{"compound": "substrate-free ZrO₂ film 8 cation layers thick, cut parallel to the (100) plane of the tetragonal P42/nmc crystal", "system": "indexed on a 3.6 × 3.6 × 5.2 Å cell, with 3 H2O taken up on each face per 37 Å² cell", "method": "PBEsol on r2SCAN+rVV10 geometries", "remark": "not checked against measurements; it may have no barrier to the lower form; only metastable", "energy above the monoclinic bulk (space group P21/c), with H₂O referenced to the free molecule at 0 K [meV per cation]": 2.6}